{"formula": "PdPt2Ni", "sg": "P4/mmm, #123", "xc": "r2SCAN", "total magnetic moment per atom [μ_B/atom]": 0.50}
{"formula": "Sn2CoI6", "sg": "C2/m, #12", "case": "constrained to the CoPb2I6 lattice", "xc": "HSE06", "calculated bandgap energy [eV]": 1.80}